We ran r²SCAN on orthorhombic LaGaN₂ (Cmcm) and found that its mass density is 7.00 g/cc and its cohesion energy is 5.16 eV atom⁻¹.

When monoclinic Ge₂As₂S₇ (P2₁/c) is calculated with r²SCAN, the mass density is 2.73 g/cc, the formation energy ΔEcp relative to the most competing phases is 2 meV atom⁻¹ and the cohesion energy is 3.40 eV atom⁻¹.

We ran r²SCAN on La2AcTa3O12 (Cmc21) and found that its mass density is 8.24 g/cc, its formation energy ΔEcp relative to the most competing phases is 4 meV atom⁻¹ and its cohesion energy is 7.37 eV atom⁻¹.

We ran r²SCAN on trigonal Y₃AgCuAuTe₆ (P3) and found that its mass density is 6.40 g/cc, its formation energy ΔEcp relative to the most competing phases is 60 meV atom⁻¹ and its cohesion energy is 4.05 eV atom⁻¹.

We ran r²SCAN on cubic CdSe (Pm3̄n) and found that its mass density is 4.44 g/cc, its formation energy ΔEcp relative to the most competing phases is 106 meV atom⁻¹ and its cohesion energy is 2.46 eV atom⁻¹. In the lab, CdSe (P63mc) shows a cohesive energy of 484 kJ/mol, or 2.51 eV per atom (heats of formation). In the lab, CdSe (cadmoselite, wurtzite type, P63mc) shows a density of 5.66 g/cm³ (X-ray density).

When orthorhombic Ba₂SrTe₃ (Immm) is calculated with r²SCAN, the mass density is 4.92 g/cc, the formation energy ΔEcp relative to the most competing phases is 11 meV atom⁻¹ and the cohesion energy is 4.20 eV atom⁻¹.

When Sr2Ni5Ge3 (R-3m) is calculated with r²SCAN, the mass density is 6.49 g/cc, the formation energy ΔEcp relative to the most competing phases is 6 meV atom⁻¹, the cohesion energy is 4.28 eV atom⁻¹ and the total density of states (TDOS) at EF is 0.51 per eV per atom.

We ran r²SCAN on hexagonal Ti₂GaO (P6₃/mmc) and found that its mass density is 5.92 g/cc, its formation energy ΔEcp relative to the most competing phases is 106 meV atom⁻¹, its cohesion energy is 5.35 eV atom⁻¹ and its total density of states (TDOS) at EF is 0.61 per eV per atom.

When β-Hg(IO₃)₂ is calculated with r2SCAN+rVV10, the mass density is 6.56 g/cc, the formation energy ΔEcp relative to the most competing phases is -76 meV atom⁻¹ and the cohesion energy is 2.70 eV atom⁻¹.

We ran r²SCAN on Zn8Si18O41(BO3)2 (P1) and found that its mass density is 3.00 g/cc, its formation energy ΔEcp relative to the most competing phases is 30 meV atom⁻¹ and its cohesion energy is 5.91 eV atom⁻¹.

When orthorhombic ScRhSi (Pnma) is calculated with GGA-PBEsol, the mass density is 6.24 g/cc, the formation energy ΔEcp relative to the most competing phases is -74 meV atom⁻¹ and the total density of states (TDOS) at EF is 0.39 per eV per atom.

When Hg2Be3Se3 (Pmm2) is calculated with r2SCAN+rVV10, the mass density is 6.76 g/cc, the cohesion energy is 3.29 eV atom⁻¹ and the total density of states (TDOS) at EF is 0.05 per eV per atom.